Task: estimate the r²SCAN result for ordered In0.5Al0.5P0.5As0.5 (Pm) (uniaxially strained by +3% along [010], zero transverse strain).
Answer: mean distance to the nearest neighbour 2.473 Å, shortest distance from P to its first shell of neighbours 2.385 Å and longest distance from P to its first shell of neighbours 2.591 Å

Task: estimate the r²SCAN result for Cs3Bi (Fm-3m) (on the lattice of Cs3Sb).
Answer: mean distance to the nearest neighbour 3.992 Å and mean distance from the Bi site to its 8 nearest neighbours 3.992 Å

Q: What does PBE give for Ag5CuIn2 (Pmm2) (+1.8% shear strain between [100] and [001])?
A: The mean distance to the nearest neighbour is 2.898 Å, the shortest distance from Ag to its first shell of neighbours is 2.891 Å and the longest distance from Ag to its first shell of neighbours is 3.039 Å.

Task: estimate the PBEsol result for defect chalcopyrite zinc indium selenide (+2% equibiaxial strain in (001), other strain components zero).
Answer: mean distance to the nearest neighbour 2.517 Å, shortest distance from Se to its first shell of neighbours 2.477 Å and longest distance from Se to its first shell of neighbours 2.618 Å

Task: estimate the rev-vdW-DF2 result for MoCrTe4 (P-6m2) (+2.25% shear strain between [11-20] and [1-100]).
Answer: mean distance to the nearest neighbour 2.704 Å, shortest distance from Cr to its first shell of neighbours 2.675 Å and longest distance from Cr to its first shell of neighbours 2.686 Å

Q: What does PBE+D3(BJ) give for ordered AlTe0.5Se0.5 (R3m) (+1.5% shear deformation between [11-20] and [0001])?
A: The mean distance to the nearest neighbour is 2.548 Å, the shortest distance from Se to its first shell of neighbours is 2.504 Å and the longest distance from Se to its first shell of neighbours is 2.506 Å.

Task: estimate the PBE result for a sheet of TiS2.
Answer: mean distance to the nearest neighbour 2.429 Å, height between the outermost atoms 2.845 Å, lattice constant a 3.410 Å and mean distance from the S site to its 3 nearest neighbours 2.429 Å

Task: estimate the PBEsol result for scandium platinum antimonide (ScPtSb) (F-43m) (lattice parameters set to ScNiSb values).
Answer: mean distance to the nearest neighbour 2.612 Å and mean distance from the Pt site to its 8 nearest neighbours 2.612 Å

Task: estimate the PBE result for intermetallic Ti4TaGa4Al (C2/m) (uniaxially strained by +2% along [001], zero transverse strain).
Answer: mean distance to the nearest neighbour 2.815 Å, shortest distance from Ti to its first shell of neighbours 2.809 Å and longest distance from Ti to its first shell of neighbours 2.911 Å

Task: estimate the PBE result for ordered Sn0.5Si1.5GeC (Pm) (+1.5% shear deformation between [001] and [010]).
Answer: mean distance to the nearest neighbour 2.088 Å, shortest distance from Sn to its first shell of neighbours 2.319 Å and longest distance from Sn to its first shell of neighbours 2.319 Å

Task: estimate the PBEsol result for lithium bismuth sulfide (Li3BiS3) (R3c) (lattice parameters set to Li3BiSe3 values).
Answer: mean distance to the nearest neighbour 2.483 Å and mean distance from the S site to its 5 nearest neighbours 2.568 Å

Task: estimate the PBEsol result for a sheet of MgI2 (-0.8% uniaxial strain in its plane, at right angles to a shortest lattice vector).
Answer: mean distance to the nearest neighbour 2.898 Å, height between the outermost atoms 3.345 Å, shortest distance from I to its first shell of neighbours 2.898 Å, longest distance from I to its first shell of neighbours 2.909 Å and transverse strain in the plane 0.220 %

Q: What does PBEsol give for CZTSe (I-42m) (+1.6% equibiaxial strain in (001), other strain components zero)?
A: The mean distance to the nearest neighbour is 2.448 Å, the shortest distance from Zn to its first shell of neighbours is 2.489 Å and the longest distance from Zn to its first shell of neighbours is 2.489 Å.

Q: What does r²SCAN give for ordered WSi1.5Ge0.5 (Amm2) (+2.4% equibiaxial strain in (001), other strain components zero)?
A: The mean distance to the nearest neighbour is 2.603 Å, the shortest distance from Si to its first shell of neighbours is 2.565 Å and the longest distance from Si to its first shell of neighbours is 2.725 Å.

Q: What does PBEsol give for platinum silicide (P213) (lattice parameters set to CoSi values)?
A: The mean distance to the nearest neighbour is 2.256 Å and the mean distance from the Pt site to its 13 nearest neighbours is 2.532 Å.

Task: estimate the PBE result for barium manganese sulfide (Ba2MnS3) (P-6) (lattice parameters set to Ba2CuS3 values).
Answer: mean distance to the nearest neighbour 2.537 Å and mean distance from the Mn site to its 3 nearest neighbours 2.280 Å

Q: What does PBE give for Hf2TiGeSi4 (Pm) (+2.4% uniaxial strain along [010], other dimensions held)?
A: The mean distance to the nearest neighbour is 2.532 Å, the shortest distance from Hf to its first shell of neighbours is 2.712 Å and the longest distance from Hf to its first shell of neighbours is 3.160 Å.

Q: What does PBE+D3(BJ) give for W2Se3Te (Imm2) (-3.6% biaxial strain in the (010) plane, other dimensions held)?
A: The mean distance to the nearest neighbour is 2.546 Å, the shortest distance from Se to its first shell of neighbours is 2.515 Å and the longest distance from Se to its first shell of neighbours is 2.527 Å.

Task: estimate the PBEsol result for ZrSn3S8 (R-3m) (+3% biaxial strain in the (0001) plane, other dimensions held).
Answer: mean distance to the nearest neighbour 2.588 Å, shortest distance from Zr to its first shell of neighbours 2.581 Å and longest distance from Zr to its first shell of neighbours 2.581 Å

Task: estimate the r²SCAN result for a 2D sheet of potassium iodide (lattice parameters set to TlI values).
Answer: mean distance to the nearest neighbour 3.512 Å, height between the outermost atoms 3.662 Å and mean distance from the K site to its 5 nearest neighbours 3.514 Å

Task: estimate the PBEsol result for Pd (Fm-3m).
Answer: mean distance to the nearest neighbour 2.739 Å, lattice constant a 3.873 Å and mean distance from the Pd site to its 12 nearest neighbours 2.739 Å
In the lab, it shows a = 3.89 Å (fcc, 298 K).

Task: estimate the PBE result for orthorhombic bismuth metasilicate (Cmc21) (+2.4% shear deformation between [001] and [100]).
Answer: mean distance to the nearest neighbour 1.917 Å, shortest distance from O to its first shell of neighbours 1.622 Å and longest distance from O to its first shell of neighbours 2.322 Å

Task: estimate the PBEsol result for B1 lead telluride (uniaxially strained by +2.4% along [001], zero transverse strain).
Answer: mean distance to the nearest neighbour 3.215 Å, shortest distance from Pb to its first shell of neighbours 3.215 Å and longest distance from Pb to its first shell of neighbours 3.292 Å

Task: estimate the PBEsol result for bismuth scandium aluminum oxide (BiScAl2O6) (P21/c) (lattice parameters set to LuScAl2O6 values).
Answer: mean distance to the nearest neighbour 1.826 Å and mean distance from the Bi site to its 6 nearest neighbours 2.353 Å